PBEsol on HSE06 geometries run on diamond cubic elemental silicon, Pt_Si-Se_Si pair, charge 0, spin 1, about C3v symmetry, nucleus: Si with 4 Si at 2.36 Å, 5.94 Å from the atom with the most spin, mean of 6 alike (remark: the ground state is unsure; a mean over unlike nuclei or directions; not a gapped ground state in this method; sensitive to the k-mesh; rough, as it's sensitive to the k-mesh; the isotropic part lacks core polarization) finished: isotropic part of the ²⁹Si hyperfine tensor = -11.8 MHz, ²⁹Si dipolar hyperfine coupling T (A∥ = a_iso + 2T) = -1.03 MHz